DFT (LDA) run on γ-H4NBr (P4/nmm), +1.5% uniaxial strain along [100] finished: energy relative to the unstrained cell = 0.117 meV/atom, uniaxial stress, positive in tension = 0.437 GPa
PET-OMat-S (machine-learned potential) run on Si2 Ta3 Ti1 (Fmm2, #42), +0.5% biaxial strain in the (001) plane finished: energy relative to the unstrained cell = 0.860 meV/atom, mean in-plane stress, positive in tension = 1.740 GPa